Computed values

r2SCAN predicts that the Al_Ge defect in rutile germanium dioxide has a shortest Al–O bond length, q = 0 of 1.83 Å and a distance of the Al atom from the lattice site, charge 0 of 0.08 Å. HSE06 predicts that Al on Ce's site in ceria (CeO2) in Fm-3m has a shortest Al–O bond length, q = +3 of 1.84 Å, a distance of the Al atom from the lattice site, charge +3 of 0.97 Å, a shortest Al–O bond length, q = +2 of 1.85 Å, a distance of the Al atom from the lattice site, charge +2 of 0.92 Å, a shortest Al–O bond length, q = +1 of 1.89 Å and a distance of the Al atom from the lattice site, charge +1 of 0.77 Å. r2SCAN gives the Al_Li defect in ferroelectric lithium tantalate in R3c, no. 161 (remark: this charge state isn't settled) a shortest Al–O bond length, q = +1 of 1.89 Å and a distance of the Al atom from the lattice site, charge +1 of 0.22 Å. HSE06 predicts that Al on Ga's site in alpha-Ga2O3 in R-3c has a shortest Al–O bond length, q = +2 of 1.79 Å, a distance of the Al atom from the lattice site, charge +2 of 0.28 Å, a shortest Al–O bond length, q = 0 of 1.88 Å and a distance of the Al atom from the lattice site, charge 0 of 0.05 Å. DD-RSH-CAM predicts that the Al_i defect in hexagonal lanthanum oxide (remark: this charge state isn't settled) has a shortest Al–O bond length, q = +3 of 1.74 Å and a shortest Al–O bond length, q = +1 of 1.80 Å. r2SCAN gives Al on Hf's site in HfSiO4 in I41/amd a shortest Al–O bond length, q = +1 of 1.88 Å, a distance of the Al atom from the lattice site, charge +1 of 0.44 Å, a shortest Al–O bond length, q = 0 of 1.91 Å and a distance of the Al atom from the lattice site, charge 0 of 0.33 Å. r2SCAN predicts that the Al_Zr defect in tetragonal ZrSiO4 (zirconium silicate) in I41/amd, no. 141 has a shortest Al–O bond length, q = +1 of 1.88 Å, a distance of the Al atom from the lattice site, charge +1 of 0.45 Å, a shortest Al–O bond length, q = 0 of 1.92 Å and a distance of the Al atom from the lattice site, charge 0 of 0.35 Å. HSE06 gives the Al_i defect in low quartz (silica) a shortest Al–O bond length, q = +3 of 1.80 Å, a shortest Al–O bond length, q = +1 of 1.68 Å and a shortest Al–O bond length, q = -1 of 1.72 Å. HSE06 gives the Al_Hf defect in orthorhombic ordered Hf0.5Zr0.5O2 in Cmmm, no. 65 (remark: this charge state isn't settled) a shortest Al–O bond length, q = -1 of 1.99 Å and a distance of the Al atom from the lattice site, charge -1 of 0.01 Å. DD-RSH-CAM predicts that the Al_Ba defect in tetragonal barium titanate in P4mm, no. 99 (remark: the perfect host is probably unstable at 0 K) has a shortest Al–O bond length, q = +1 of 1.80 Å, a distance of the Al atom from the lattice site, charge +1 of 1.45 Å, a shortest Al–O bond length, q = 0 of 1.79 Å and a distance of the Al atom from the lattice site, charge 0 of 1.44 Å. DD-RSH-CAM gives the Al_i defect in cubic scandium oxide in Ia-3, no. 206 a shortest Al–O bond length, q = +3 of 1.71 Å, a shortest Al–O bond length, q = 0 of 1.80 Å and a shortest Al–O bond length, q = -1 of 1.75 Å. r2SCAN gives the Al_i defect in tetragonal Zn2SnO4 (zinc orthostannate) in P4122, no. 91 (remark: the guest may have taken a host atom's site) a shortest Al–O bond length, q = +3 of 1.89 Å. DD-RSH-CAM predicts that Al on Li's site in ferroelectric LiNbO3 in R3c has a shortest Al–O bond length, q = +2 of 1.91 Å, a distance of the Al atom from the lattice site, charge +2 of 0.19 Å, a shortest Al–O bond length, q = +1 of 1.91 Å and a distance of the Al atom from the lattice site, charge +1 of 0.22 Å. r2SCAN predicts that the Al_W defect in monoclinic WO3 (tungsten trioxide) in P21/c, no. 14 (remark: this charge state isn't settled) has a shortest Al–O bond length, q = -3 of 1.85 Å and a distance of the Al atom from the lattice site, charge -3 of 0.07 Å. DD-RSH-CAM predicts that Al on Zr's site in ZrO2 in P42/nmc (remark: this charge state isn't settled) has a shortest Al–O bond length, q = -1 of 1.83 Å and a distance of the Al atom from the lattice site, charge -1 of 0.00 Å. DD-RSH-CAM predicts that Al on Sn's site in rutile SnO2 in P42/mnm (remark: this charge state isn't settled) has a shortest Al–O bond length, q = +3 of 1.74 Å and a distance of the Al atom from the lattice site, charge +3 of 0.60 Å.